Simulation summary

Cd3Zn2SeSTe3 (space group Cm) by HSE06 → calculated band gap 1.43 eV
NaSbSe$_{3}$ (space group C2/m) by PET-OMat-S (machine-learned potential) (remark: without LO-TO splitting) → highest zone-center phonon 258 cm⁻¹